RPA@PBEsol predicts that CoCu in #166 (at 10 GPa) (remark: doubtful: it includes the strain energy of another functional's geometry) has a ΔH relative to P-3m1 of 98.04 meV/atom. r2SCAN gives Co3Fe in #123 a total magnetic moment per atom of 2.11 μB per atom. r2SCAN predicts that Ag4Au2Mn2Pd3 in #12 (spins ferromagnetic) has a mean density of states in a window of roughly ±0.4 eV centred on E_F of 0.334 states/eV per atom, a spin polarization near E_F of -17.73 % and a largest single-site spin moment (m_max) of 4.379 Bohr magnetons. r2SCAN predicts that AgBi4Pd3Sr2 in #115 has a mean density of states in a window of roughly ±0.2 eV centred on E_F of 0.403 states/eV per atom.